- ScWO4(010) surface in #65, thickness t = 10.4 Å: r2SCAN work function φ 4.15 eV